- calcium metastannate [Cmcm]: DFT (r2SCAN) mean electron mass 0.35 m_e
- α-copper(I) gallium oxide: hybrid DFT (HSE06) mean electron mass 0.46 m_e
- stannic selenide [I4̄2d]: DFT (PBEsol) (remark: doubtful: it relaxed to a cell whose proportions differ from the given one's by over 8%) mean electron mass 0.15 m_e; vs measured: SnSe2 (trigonal, P-3m1): electron mass = 0.4 m_e
- Sr2Sb2O4BrCl [P-1], 2 + 2 superlattice: DFT (r2SCAN) (remark: doubtful) mean electron mass 1.01 m_e
- CdHgC2N4 [P-3m1], 3 + 3 superlattice: DFT (r2SCAN) mean electron mass 1.07 m_e
- CsRbKCu₃AsP [R3m], 1/1 superlattice: DFT (LDA) (remark: doubtful) mean electron mass 0.31 m_e
- rock-salt CaO [Fm-3m]: MVS mean electron mass 0.56 m_e; vs measured: CaO (phase not stated): electron mass = 0.5 m_e (700 K, Hall mobility)
- K2BiSbS2Te2 [P21/m], 2 + 2 superlattice: hybrid DFT (HSE06) mean electron mass 0.20 m_e
- Na2SrSeS [P3m1], 3 + 3 superlattice: DFT (PBEsol) mean electron mass 0.24 m_e
- Pb₂HfZrO₆ [Amm2], 1/1 superlattice: DFT (PBEsol) mean electron mass 0.34 m_e
- SrYO₂Br [I4mm]: DFT (r2SCAN) mean electron mass 0.46 m_e
- TiSnS4 [I-4], 1 + 1 superlattice: GLLB-SC mean electron mass 0.69 m_e
- CsLuTe₂ [R3̄m]: r2SCAN+D3(BJ) mean electron mass 0.42 m_e
- hexagonal gallium monophosphide: DFT (r2SCAN) (remark: doubtful) mean electron mass 0.19 m_e; vs measured: GaP (zincblende, F-43m): electron mass = 0.35 m_e
- ZnCdC₂N₄ [R3̄m], 1/1 superlattice: r2SCAN+D3(BJ) mean electron mass 0.69 m_e
- CdI2-type platinic oxide: rVV10 mean electron mass 0.86 m_e
- In₂SeS [Pmn2₁], 2/2 superlattice: hybrid DFT (HSE06) mean electron mass 0.30 m_e
- CsRbAg₂Cd₂Se₄ [P4̄m2], 1/1 superlattice: DFT (PBEsol) mean electron mass 0.13 m_e
- ZnCdAs₄ [P222₁], 2/2 superlattice: OFR2 mean electron mass 0.20 m_e
- Mg3ZnSeSTe2 [Pm], 2 + 2 superlattice: DFT (PBEsol) mean electron mass 0.19 m_e
- CaMgGeSiN₄ [I4̄], 1/1 superlattice: WC mean electron mass 0.30 m_e
- NaLiTa₂O₆ [R3], 2/2 superlattice: DFT (PBEsol) mean electron mass 0.73 m_e
- Si4N4SO [Cm]: DFT (PBEsol) mean electron mass 0.75 m_e
- Cd2SiGeN4 [I-4], 3 + 3 superlattice: LAK mean electron mass 0.23 m_e
- GeSi₃ [I4̄2d]: LMBJ (remark: doubtful) mean electron mass 0.29 m_e
- Hf2Fe3As2 [R3m]: vdW-DF2 (remark: doubtful) mean electron mass 1.06 m_e
- BaCaMg₄Sb₄ [Cmmm], 1/1 superlattice: DFT (r2SCAN) (remark: doubtful) mean electron mass 0.27 m_e
- CuAgP2N4 [I-4], 1 + 1 superlattice: TASK mean electron mass 0.46 m_e
- Sc₂C₃N₆ [C2/m]: DFT (PBEsol) mean electron mass 0.81 m_e
- KNaTe [P4/nmm]: mBJ+SOC mean electron mass 0.33 m_e
- Ba₂Sr₂AgAuO₄F₂ [Cm], 2/2 superlattice: DFT (PBEsol) mean electron mass 0.85 m_e
- Rh₂BiSbS₂ [P2₁], 2/2 superlattice: DFT (r2SCAN) mean electron mass 0.35 m_e